First-principles data

| formula | space group | case | functional | ionization potential [eV] | experiment |
|---|---|---|---|---|---|
| alpha-cristobalite SiO₂(100) surface | P4₃2₁2 | 5.1-Å-thick slab | HSE06@PBE | 9.93 | SiO2 (amorphous): ionisation energy 9.4 eV |
| hexagonal ZnS(101̄0) surface | - | 6.5-Å-thick slab | HSE | 6.54 | ZnS (phase not stated): ionisation energy 7.5 eV |